Simulation summary

According to HSE06 hybrid DFT, N_O defect near the interface between amorphous Al2O3 and the amorphous InGaZn4O7 beneath it (6.4 Å from interface 1 in a-InGaZn4O7, coordinated by 1 Ga, 1 In and 2 Zn) (remark: one site in one model; shallow levels aren't counted; a nearby site is lower; a lower state of another sort isn't counted; includes a wider rearrangement of the stack; a more oxidized form may be more stable) has an equilibrium charge state for E_F = E_VBM of a-InGaZn4O7 of 5 e and a defect charge state with the Fermi level at the conduction band edge of amorphous InGaZn4O7 of -1 e.